Simulation summary

MgCdZn4S2Se4 in P1 / hybrid DFT (HSE06) / shear modulus (Hill average) 25.37 GPa / Young's modulus (Hill average) 66.82 GPa / energy of mixing from MgZn2SSe2 and CdZn2SSe2 in the Cm structure 0.164 meV/atom / Poisson's ratio (Hill average) 0.317 / longitudinal speed of sound in a polycrystal 4.537 km/s / transverse speed of sound in a polycrystal 2.348 km/s
iridium nickel silver oxide IrNi2AgO6 in R3 / MACE-MPA-0 (machine-learned potential) / shear modulus (Hill average) 44.43 GPa / Young's modulus (Hill average) 120.9 GPa / elastic constant C11 219.3 GPa / elastic constant C12 125.3 GPa / elastic constant C13 106.2 GPa / elastic constant C33 193.7 GPa
MgIn2Se2Te2 in C2 / DFT-PBEsol / shear modulus (Hill average) 13.78 GPa / Young's modulus (Hill average) 35.32 GPa / Poisson's ratio (Hill average) 0.282 / longitudinal speed of sound in a polycrystal 2.995 km/s / transverse speed of sound in a polycrystal 1.651 km/s / elastic Debye temperature 173.8 K
V-Cu-Au compound V2CuAu3 in Pm / PET-OMat-S (machine-learned potential) / shear modulus (Hill average) 38.95 GPa / Young's modulus (Hill average) 105.3 GPa / highest zone-centre vibration of the computed cell 207.8 cm⁻¹ / Poisson's ratio (Hill average) 0.351 / longitudinal speed of sound in a polycrystal 3.552 km/s / transverse speed of sound in a polycrystal 1.701 km/s
WTa5Nb in Cm / PET-MAD-S 1.6 (machine-learned potential) / shear modulus (Hill average) 39.31 GPa / Young's modulus (Hill average) 107.9 GPa / highest zone-centre vibration of the computed cell 161.7 cm⁻¹ / energy of mixing from WNb6 and WTa6 in the C2/m structure -3.768 meV/atom / Poisson's ratio (Hill average) 0.373 / longitudinal speed of sound in a polycrystal 3.504 km/s
Zr-Co-Al-Sn compound Zr3CoAl3Sn2 in P-62m / MACE-MPA-0 (machine-learned potential) / shear modulus (Hill average) 51.91 GPa / Young's modulus (Hill average) 132.6 GPa / elastic constant C11 146.2 GPa / elastic constant C12 77.52 GPa / elastic constant C13 68.99 GPa / elastic constant C33 172.4 GPa
niobium ruthenium silicide NbRu5Si4 in P4/mmm / DFT-PBEsol / shear modulus (Hill average) 102.8 GPa / Young's modulus (Hill average) 273.6 GPa / elastic constant C11 506.2 GPa / elastic constant C12 140.9 GPa / elastic constant C13 173.4 GPa / elastic constant C33 449.1 GPa
Pd-Co-In compound PdCoIn4 in P4/mmm / PET-OMat-S (machine-learned potential) / shear modulus (Hill average) 19.51 GPa / Young's modulus (Hill average) 54.05 GPa / elastic constant C11 107.6 GPa / elastic constant C12 65.75 GPa / elastic constant C13 65.89 GPa / elastic constant C33 94.96 GPa
chalcopyrite zinc tin arsenide in I-42d / DFT-PBEsol / shear modulus (Hill average) 32.37 GPa / Young's modulus (Hill average) 82.64 GPa / elastic constant C11 89.44 GPa / elastic constant C12 47.72 GPa / elastic constant C13 47.13 GPa / elastic constant C33 91.82 GPa; vs lab value: Young's modulus = 97.7 GPa
Y2Sc2Ge2N in I4/mmm / PET-OMAD-S (machine-learned potential) / shear modulus (Hill average) 61.97 GPa / Young's modulus (Hill average) 151.8 GPa / elastic constant C11 203.1 GPa / elastic constant C12 49.16 GPa / elastic constant C13 37.97 GPa / elastic constant C33 174.4 GPa
La-Au compound La3Au2 in Fmmm / MACE-MPA-0 (machine-learned potential) / shear modulus (Hill average) 18.12 GPa / Young's modulus (Hill average) 48.22 GPa / elastic constant C11 72.36 GPa / elastic constant C12 36.93 GPa / elastic constant C13 34.82 GPa / elastic constant C33 69.21 GPa
SrPt2SnAs in P21/m / PET-OMAD-S (machine-learned potential) / shear modulus (Hill average) 14.41 GPa / Young's modulus (Hill average) 41.19 GPa / Poisson's ratio (Hill average) 0.429 / longitudinal speed of sound in a polycrystal 3.311 km/s / transverse speed of sound in a polycrystal 1.165 km/s / elastic Debye temperature 142.9 K
lanthanum platinum germanide LaPtGe2 in Cmcm / PET-OMat-S (machine-learned potential) / shear modulus (Hill average) 39.02 GPa / Young's modulus (Hill average) 102.7 GPa / highest zone-centre vibration of the computed cell 227.9 cm⁻¹ / Poisson's ratio (Hill average) 0.316 / longitudinal speed of sound in a polycrystal 3.958 km/s / transverse speed of sound in a polycrystal 2.054 km/s
W-Co-Al compound WCo5Al4 in P4/mmm / PET-OMat-S (machine-learned potential) / shear modulus (Hill average) 112.0 GPa / Young's modulus (Hill average) 281.6 GPa / elastic constant C11 320.4 GPa / elastic constant C12 124.1 GPa / elastic constant C13 146.8 GPa / elastic constant C33 265.6 GPa
Zr-V-Ru compound ZrV2Ru3 in P4/mmm / SevenNet-0 (machine-learned potential) / shear modulus (Hill average) 37.26 GPa / Young's modulus (Hill average) 105.5 GPa / elastic constant C11 267.3 GPa / elastic constant C12 191.0 GPa / elastic constant C13 178.0 GPa / elastic constant C33 244.7 GPa
Pt-Cu compound PtCu6 in I4/mmm / MEAM (force field) (remark: doubtful: it relaxed to a cell whose proportions differ from the given one's by over 8%) / shear modulus (Hill average) 51.83 GPa / Young's modulus (Hill average) 139.9 GPa / elastic constant C11 240.9 GPa / elastic constant C12 113.1 GPa / elastic constant C13 132.7 GPa / elastic constant C33 169.8 GPa
Mo-Ni compound MoNi8 in I4/mmm / MACE-MPA-0 (machine-learned potential) / shear modulus (Hill average) 93.78 GPa / Young's modulus (Hill average) 245.0 GPa / elastic constant C11 349.1 GPa / elastic constant C12 93.85 GPa / elastic constant C13 175.2 GPa / elastic constant C33 314.1 GPa
Ti-V-Cr compound Ti5V3Cr16 in P-43m / MACE-MPA-0 (machine-learned potential) / shear modulus (Hill average) 57.94 GPa / Young's modulus (Hill average) 157.4 GPa / highest zone-centre vibration of the computed cell 334.8 cm⁻¹ / energy of mixing from TiCr2 and VCr2 in the Fd-3m structure -12.95 meV/atom / Poisson's ratio (Hill average) 0.358 / longitudinal speed of sound in a polycrystal 6.394 km/s
Pb3STe2 in C2/m / MACE-MPA-0 (machine-learned potential) / shear modulus (Hill average) 21.28 GPa / Young's modulus (Hill average) 54.34 GPa / Poisson's ratio (Hill average) 0.277 / longitudinal speed of sound in a polycrystal 2.991 km/s / transverse speed of sound in a polycrystal 1.662 km/s / elastic Debye temperature 172.4 K
CdHg3Se3S in R3m / PET-MAD-S 1.6 (machine-learned potential) / shear modulus (Hill average) 13.27 GPa / Young's modulus (Hill average) 36.50 GPa / highest zone-centre vibration of the computed cell 241.9 cm⁻¹ / energy of mixing from CdHg3Se4 and CdHg3S4 in the P-43m structure 3.753 meV/atom / Poisson's ratio (Hill average) 0.375 / longitudinal speed of sound in a polycrystal 3.050 km/s
In2SnSiO6 in P31m / MACE-MPA-0 (machine-learned potential) / shear modulus (Hill average) 30.16 GPa / Young's modulus (Hill average) 78.48 GPa / highest zone-centre vibration of the computed cell 864.6 cm⁻¹ / energy of mixing from InSiO3 and InSnO3 in the P-31m structure -29.93 meV/atom / Poisson's ratio (Hill average) 0.301 / longitudinal speed of sound in a polycrystal 4.706 km/s
cesium zinc cadmium arsenide Cs4ZnCd3As4 in I-42m / PET-OMAD-S (machine-learned potential) / shear modulus (Hill average) 13.97 GPa / Young's modulus (Hill average) 34.18 GPa / highest zone-centre vibration of the computed cell 171.1 cm⁻¹ / energy of mixing from CsCdAs and CsZnAs in the P4/nmm structure 7.594 meV/atom / Poisson's ratio (Hill average) 0.223 / longitudinal speed of sound in a polycrystal 2.613 km/s
Al3GaBi4S8 in P-1 / MACE-MPA-0 (machine-learned potential) / shear modulus (Hill average) 25.34 GPa / Young's modulus (Hill average) 68.48 GPa / highest zone-centre vibration of the computed cell 365.5 cm⁻¹ / energy of mixing from AlBiS2 and GaBiS2 in the C2/c structure -1.937 meV/atom / Poisson's ratio (Hill average) 0.351 / longitudinal speed of sound in a polycrystal 4.407 km/s
Co7Cu in Imm2 / EAM (force field) / shear modulus (Hill average) 65.58 GPa / Young's modulus (Hill average) 175.4 GPa / Poisson's ratio (Hill average) 0.338 / longitudinal speed of sound in a polycrystal 5.510 km/s / transverse speed of sound in a polycrystal 2.727 km/s / elastic Debye temperature 407.3 K
Ti4CO3 in Pm-3m / MACE-MPA-0 (machine-learned potential) / shear modulus (Hill average) 109.1 GPa / Young's modulus (Hill average) 284.4 GPa / highest zone-centre vibration of the computed cell 410.7 cm⁻¹ / Poisson's ratio (Hill average) 0.303 / longitudinal speed of sound in a polycrystal 8.525 km/s / transverse speed of sound in a polycrystal 4.532 km/s
vanadium iron nitride V3FeN in Cmcm / MACE-MPA-0 (machine-learned potential) / shear modulus (Hill average) 63.71 GPa / Young's modulus (Hill average) 170.4 GPa / Poisson's ratio (Hill average) 0.337 / longitudinal speed of sound in a polycrystal 6.190 km/s / transverse speed of sound in a polycrystal 3.068 km/s / elastic Debye temperature 462.0 K
Mo-Ni compound MoNi2 in P6/mmm / PET-OMat-S (machine-learned potential) / shear modulus (Hill average) 84.83 GPa / Young's modulus (Hill average) 226.5 GPa / elastic constant C11 391.4 GPa / elastic constant C12 191.6 GPa / elastic constant C13 108.4 GPa / elastic constant C33 460.9 GPa
In4GaAsSb4 in R3m / PET-OMAD-S (machine-learned potential) / shear modulus (Hill average) 21.48 GPa / Young's modulus (Hill average) 55.52 GPa / elastic constant C11 76.89 GPa / elastic constant C12 29.72 GPa / elastic constant C13 25.95 GPa / elastic constant C33 83.81 GPa
La-Sc-Al compound LaSc2Al2 in P4/mbm / SevenNet-l3i5 (machine-learned potential) / shear modulus (Hill average) 26.17 GPa / Young's modulus (Hill average) 68.63 GPa / elastic constant C11 92.75 GPa / elastic constant C12 50.79 GPa / elastic constant C13 36.05 GPa / elastic constant C33 114.1 GPa
Zr2Pt2SiGe in Pmn2_1 / PET-OMat-S (machine-learned potential) / shear modulus (Hill average) 83.08 GPa / Young's modulus (Hill average) 214.6 GPa / highest zone-centre vibration of the computed cell 347.8 cm⁻¹ / energy of mixing from ZrPtSi and ZrPtGe in the Pnma structure 0.329 meV/atom / Poisson's ratio (Hill average) 0.292 / longitudinal speed of sound in a polycrystal 5.071 km/s
Ga2AlNAs2 in Cm / MACE-MPA-0 (machine-learned potential) / shear modulus (Hill average) 32.19 GPa / Young's modulus (Hill average) 83.31 GPa / Poisson's ratio (Hill average) 0.294 / longitudinal speed of sound in a polycrystal 4.780 km/s / transverse speed of sound in a polycrystal 2.581 km/s / elastic Debye temperature 321.9 K
PoSe in P4/mmm / PET-MAD-S 1.6 (machine-learned potential) / shear modulus (Hill average) 10.02 GPa / Young's modulus (Hill average) 28.35 GPa / Poisson's ratio (Hill average) 0.415